{"formula": "trigonal La2YLuO6", "sg": "P3m1", "case": "P = 1.5 GPa", "xc": "WC", "theoretical E_gap [eV]": 3.32}